[r2SCAN] LiSbF6 (lithium hexafluoroantimonate(V)) in R-3: electron effective mass = 1.00 m0
[r2SCAN] Sr2NiGe3 in Pmm2: average interband contribution to Im(ε) in the 800–2500 nm range = 15
[r2SCAN] Ru2InSn in P4/mmm: mean Bader charge on ruthenium atoms = -0.65 e, mean Bader charge on indium atoms = 0.61 e, mean Bader charge on tin atoms = 0.69 e
[r²SCAN+U] KPu2Br6 in P-31m: mean atomic volume = 39.3 Å3/atom
[r2SCAN] MgPd6In8 in R-3: C11 = 151 GPa, C12 = 76.2 GPa, C13 = 68.4 GPa, C33 = 205 GPa, C44 = 42.6 GPa, C14 = -0.2 GPa
[r2SCAN] Cs3Yb(SO4)3 in Cc: abs(m_spin) on Yb (SOC) = 0.85 μ_B
[r²SCAN+rVV10] Rb3Ac2BiS6 in C2/m: mean Bader charge on rubidium atoms = 0.80 e, mean Bader charge on bismuth atoms = 1.37 e, mean Bader charge on actinium atoms = 2.06 e, mean Bader charge on sulfur atoms = -1.32 e
[r²SCAN with spin–orbit coupling] Sc2Mn3RhSi4 in P-4m2: orbital magnetic moment of rhodium with spins along c = -0.008 μ_B, orbital moment per Rh atom (M ∥ a) = 0.011 μ_B
[r2SCAN] Mg2Ag3Al in Cmmm: spectral width of the hyperbolic regime = 0.00 eV, average interband contribution to Im(ε) in the 800–2500 nm range = 17
[r2SCAN] Zr3Rh4Si4 in Immm: mean Bader atomic volume of zirconium = 13.5 Å³, mean Bader atomic volume of rhodium = 18.1 Å³, mean Bader atomic volume of silicon = 14.7 Å³
[r2SCAN] Ti6Co2Pt in Immm: mean Bader charge on titanium atoms = 1.08 e, mean Bader charge on cobalt atoms = -1.86 e, mean Bader charge on platinum atoms = -2.78 e
[r2SCAN] Ti2Ni2Cu in P4/mbm: average interband contribution to Im(ε) in the 800–2500 nm range = 37
[r²SCAN+U] CsK2PuF6 in R3: electric field gradient Vzz at Cs = 5.81 ×10²¹ V/m², EFG asymmetry parameter η at the Cs site = 0.17, absolute value of the nuclear quadrupole coupling constant of cesium = 0.482 MHz, position of the highest-frequency peak in the cesium NQR spectrum = 0.103 MHz
[r2SCAN] Cu2Ni3Se8 in C2/m: mean Bader atomic volume of copper = 13.0 Å³, mean Bader atomic volume of nickel = 10.6 Å³, mean Bader atomic volume of selenium = 22.9 Å³
[r²SCAN+rVV10] Tl2BiAuCl6 in P1: electric field gradient Vzz at Bi = 5.51 ×10²¹ V/m², EFG asymmetry parameter η at the Bi site = 0.52, absolute value of the nuclear quadrupole coupling constant of bismuth = 56.2 MHz, position of the highest-frequency peak in the bismuth NQR spectrum = 9.16 MHz
[r2SCAN] Sc4Ru2Sn5 in P2/m: real part of the dielectric function at 633 nm = -1.2, imaginary relative permittivity (2nk) at 633 nm = 22
[r2SCAN] ScMg2ZrAg2Au2 in P-4m2: distance between the nearest magnesium and gold atoms = 2.88 Å, distance between the nearest zirconium and gold atoms = 2.88 Å, distance between the nearest magnesium and silver atoms = 2.89 Å, distance between the nearest scandium and silver atoms = 2.89 Å
[r2SCAN] Y3Pt2In3 in P-62m: mean atomic volume = 23.3 Å3/atom
[r²SCAN+rVV10] RbKEu2As2 in P4mm: site-resolved magnetic moment (Eu) = 6.85 μ_B
[r²SCAN+U+rVV10] MnSnGe2Br8 in P-1: abs(m_spin) on Mn (SOC) = 4.53 μ_B
[r²SCAN+rVV10] SiPI in Pca2_1: m*e (∥ layers) = 0.59 m0, electron DOS mass mde = 2.2 m0, conduction band effective density of states Nc at 300 K = 8.3e+19 cm⁻³, energy difference between the first and second conduction bands = 0.00 eV, effective mass of a hole (m*h) = 1.2 m0, in-plane hole effective mass = 1.2 m0
[HSE06] Zr2ON2 in P1: calculated direct band gap = 2.93 eV, calculated band gap with SOC = 2.83 eV
[r²SCAN+rVV10] Pb2CuO2IBr in Cm: abs(m_spin) on Cu (SOC) = 0.53 μ_B
[r2SCAN] CsRh2As2 in I4/mmm: distance between the nearest rhodium and arsenic atoms = 2.42 Å, distance between the nearest cesium and arsenic atoms = 3.69 Å